a Na<sub>4</sub>UO<sub>5</sub>(001) slab (I4/m) (film 9.2 angstroms in thickness) was studied in r²SCAN+D3(BJ), where its ionization potential equals 4.20 eV.

Within vdW-DF-C09, a tetragonal SrWO<sub>4</sub>(101) slab (film 9.8 angstroms in thickness) is found to have an ionization potential of 5.67 eV.

Within PBEsol+D3(BJ), an Al<sub>5</sub>AsSb<sub>4</sub>(100) slab (Imm2) (film 8.6 angstroms in thickness) is found to have an ionization potential of 4.86 eV.

an AgSnCl<sub>3</sub>(0001) slab (R-3) (film 12.0 angstroms in thickness) was studied in GGA-PBEsol, where its ionization potential equals 6.48 eV.

The (100) surface of NaLiZnO2 (C2/m) (15.8 Å film) was studied in LDA, where its ionization potential equals 4.32 eV.

a BaCuSb(11-20) slab (P6<sub>3</sub>/mmc) (film 6.8 angstroms in thickness) was studied in r²SCAN, where its ionization potential equals 3.56 eV.

a CdZn<sub>4</sub>S<sub>2</sub>Se<sub>3</sub>(11-20) slab (R3m) (film 4.0 angstroms in thickness) was studied in r²SCAN, where its ionization potential equals 6.15 eV.

Within r²SCAN, the (001) surface of TlAt (Fm-3m) (10.5 Å film) is found to have an ionization potential of 5.33 eV.

an InAl<sub>4</sub>P<sub>5</sub>(100) slab (I-4) (film 8.8 angstroms in thickness) was studied in AM05, where its ionization potential equals 5.38 eV.

Within r²SCAN, a Ba<sub>2</sub>Se<sub>3</sub>(001) slab (P-1) (film 19.5 angstroms in thickness) is found to have an ionization potential of 4.22 eV.

an Ag<sub>3</sub>AsS<sub>4</sub>(100) slab (Pmn2<sub>1</sub>) (film 11.6 angstroms in thickness) was studied in r²SCAN, where its ionization potential equals 5.90 eV.

A two-dimensional structure of ZrSnS<sub>3</sub>Se (Pmn2<sub>1</sub>) (1 layer thick) was studied in LDA (remark: doubtful), where its ionization potential equals 6.48 eV.

Within LDA, the (11-20) surface of MgS2 (R-3m) (3.9 Å film) is found to have an ionization potential of 5.75 eV.

Within GGA-PBEsol, a NiWO<sub>4</sub>(010) slab (P2/c) (film 16.9 angstroms in thickness) (remark: not the ground state) is found to have an ionization potential of 7.21 eV.

Within MS2, a GaAl<sub>2</sub>As<sub>3</sub>(11-20) slab (P3m1) (film 8.0 angstroms in thickness) is found to have an ionization potential of 5.50 eV.

A two-dimensional structure of SiTe (Cmc2<sub>1</sub>) (1 layer thick) was studied in r²SCAN+D3(BJ), where its ionization potential equals 4.62 eV.

Within LDA, a Cu<sub>2</sub>AlBS<sub>4</sub>(100) slab (I-4) (film 12.7 angstroms in thickness) (remark: doubtful: the cells may differ in a second way, such as a distortion that only some of them made, so their differences needn't come from the stated change) is found to have an ionization potential of 5.99 eV.

A two-dimensional structure of YTeBr (Pmmn) (1 layer thick) was studied in r²SCAN+rVV10, where its ionization potential equals 5.74 eV.

Within r²SCAN+rVV10, the (010) surface of SiGeO4 (Cmmm) (9.2 Å film) is found to have an ionization potential of 7.89 eV.

an Al<sub>4</sub>CO<sub>4</sub>(110) slab (Cmc2<sub>1</sub>) (film 9.6 angstroms in thickness) was studied in HSE06@PBE, where its ionization potential equals 4.76 eV.

Within BEEF-vdW, a CaMgTaN<sub>3</sub>(001) slab (P2<sub>1</sub>/m) (film 7.7 angstroms in thickness) is found to have an ionization potential of 5.15 eV.

Cl_Br (next to 3 Na and 3 Sn) in a sheet of sodium tin tribromide (substitution level 1/12) was studied in HSE, where its ionization potential equals 6.86 eV.

Within HSE, a MgAg<sub>2</sub>GeTe<sub>4</sub>(100) slab (I-42m) (film 15.8 angstroms in thickness) is found to have an ionization potential of 6.04 eV.

a ScAgTe<sub>2</sub>(10-10) slab (P-3m1) (film 10.8 angstroms in thickness) was studied in r²SCAN, where its ionization potential equals 5.30 eV.